DFT results

single molybdenum adatom on Cu(100) whose surface layer is a quarter Ir
functional: r2SCAN+rVV10
remark: this method missed its lab check on metal adatoms; the adatom is metastable, as it's lower once it enters or rearranges the surface; functionals disagree on its spin; the added element's arrangement is assumed
energy of adsorption from the free atom (negative for stable adsorption): -3.719 eV

isolated Cu adatom on one W layer pseudomorphic with Ta(110)
functional: DFT-PBEsol
remark: the same calculation in r2SCAN+rVV10 missed its lab check on metal adatoms; the added element's arrangement is assumed
energy of adsorption from the free atom (negative for stable adsorption): -3.820 eV

isolated Cu adatom on one Ag layer pseudomorphic with W(110)
functional: DFT-PBEsol
remark: the same calculation in r2SCAN+rVV10 missed its lab check on metal adatoms; the clean slab's structure differs between functionals; the added element's arrangement is assumed
energy of adsorption from the free atom (negative for stable adsorption): -3.074 eV

lone copper atom on iridium (111) carrying 25% of a monolayer of chlorine
functional: DFT-PBEsol
remark: the same calculation in r2SCAN+rVV10 missed its lab check on metal adatoms; the adatom is metastable, as it's lower once it enters or rearranges the surface; the added element's arrangement is assumed
energy of adsorption from the free atom (negative for stable adsorption): -4.038 eV

isolated Ru adatom on Mo(110) under 1.5% biaxial tensile strain
functional: RPBE
remark: the same calculation in r2SCAN+rVV10 missed its lab check on metal adatoms
energy of adsorption from the free atom (negative for stable adsorption): -5.798 eV

Ru self-adatom on Ru(0001) with 25 at.% Sb in the outermost layer
functional: DFT-PBEsol
remark: the same calculation in r2SCAN+rVV10 missed its lab check on metal adatoms; functionals disagree on its spin; the added element's arrangement is assumed
energy of adsorption from the free atom (negative for stable adsorption): -5.529 eV

isolated Rh atom adsorbed on the clean α-Al2O3(0001) surface
functional: HSE06+D3(BJ)//r2SCAN+rVV10
remark: the same calculation in r2SCAN+rVV10 missed its lab check on metal adatoms
energy of adsorption from the free atom (negative for stable adsorption): -1.914 eV

single ruthenium adatom on Co(0001) whose surface layer is a quarter Mn
functional: RPBE
remark: the same calculation in r2SCAN+rVV10 missed its lab check on metal adatoms; functionals disagree on its spin; the added element's arrangement is assumed
energy of adsorption from the free atom (negative for stable adsorption): -4.701 eV

individual manganese atom on otherwise adsorbate-free W2N(001) with a tetragonal β-Mo2N-type lattice
functional: r2SCAN+rVV10
remark: this method missed its lab check on metal adatoms; the adatom is metastable, as it's lower once it enters or rearranges the surface; the slab's magnetism may be an artefact; the surface is metastable, as it has a lower form
energy of adsorption from the free atom (negative for stable adsorption): -3.255 eV

a single C adatom on monolayer MoS2
functional: HSE06+D3(BJ)//r2SCAN+rVV10
remark: not checked against measurements; the adatom is metastable, as it's lower once it enters or rearranges the surface
energy of adsorption from the free atom (negative for stable adsorption): -2.414 eV

a single Ru adatom on Rh(111) under 3% of biaxial tension
functional: RPBE
remark: the same calculation in r2SCAN+rVV10 missed its lab check on metal adatoms; functionals disagree on its spin
energy of adsorption from the free atom (negative for stable adsorption): -4.275 eV

adsorbed Ti monomer on ML 1T-HfS2
functional: HSE06+D3(BJ)//r2SCAN+rVV10
remark: the same calculation in r2SCAN+rVV10 missed its lab check on metal adatoms; may depend on the cell and k-mesh
energy of adsorption from the free atom (negative for stable adsorption): -3.995 eV

lone W adatom on pristine Si(100) (asymmetric dimers, p(2×2) periodicity)
functional: HSE06+D3(BJ)//r2SCAN+rVV10
remark: the same calculation in r2SCAN+rVV10 missed its lab check on metal adatoms; it lies within the top layers, so is no ordinary adatom; D3's coefficients switch near this geometry
energy of adsorption from the free atom (negative for stable adsorption): -5.561 eV

isolated Cr adatom on the bare TiN(100) surface
functional: RPBE
remark: the same calculation in r2SCAN+rVV10 missed its lab check on metal adatoms; the program warned about an electronic state
energy of adsorption from the free atom (negative for stable adsorption): -0.893 eV

Mo monomer on Ag(110)
functional: RPBE
remark: the same calculation in r2SCAN+rVV10 missed its lab check on metal adatoms; the adatom is metastable, as it's lower once it enters or rearranges the surface
energy of adsorption from the free atom (negative for stable adsorption): -1.941 eV

a single Ru adatom on graphene under 3% of biaxial tension
functional: rev-vdW-DF2
remark: the same calculation in r2SCAN+rVV10 missed its lab check on metal adatoms
energy of adsorption from the free atom (negative for stable adsorption): -2.195 eV

isolated Ni adatom on the bare AlN(10-10) surface
functional: DFT-PBEsol
remark: the same calculation in r2SCAN+rVV10 missed its lab check on metal adatoms; functionals disagree on its spin
energy of adsorption from the free atom (negative for stable adsorption): -3.338 eV

Cl monomer on Ti(0001)
functional: RPBE
remark: not checked against measurements
energy of adsorption from the free atom (negative for stable adsorption): -4.620 eV

Mo monomer on Fe(110)
functional: RPBE
remark: the same calculation in r2SCAN+rVV10 missed its lab check on metal adatoms; functionals disagree on its spin
energy of adsorption from the free atom (negative for stable adsorption): -4.561 eV

a single Cu adatom on bare β-Mo2N(001)
functional: r2SCAN+rVV10
remark: this method missed its lab check on metal adatoms; the slab's magnetism may be an artefact
energy of adsorption from the free atom (negative for stable adsorption): -3.538 eV

a single Cu adatom on Al(100)
functional: RPBE
remark: the same calculation in r2SCAN+rVV10 missed its lab check on metal adatoms
energy of adsorption from the free atom (negative for stable adsorption): -3.135 eV

lone Mo adatom on the bare (010) face of NiSi (space group No. 62 in the Pnma setting, b shortest)
functional: RPBE
remark: the same calculation in r2SCAN+rVV10 missed its lab check on metal adatoms; the thin slab distorts; the surface is metastable, as it has a lower form
energy of adsorption from the free atom (negative for stable adsorption): -4.987 eV